First-principles data

C$_2$N$_2$Te$_4$ in #14; N12; harmonic mean of the directional hole effective masses: 0.772 mₑ
BaHfPb2O6 in P4mm; PBEsol; formation energy: -2.14 eV per atom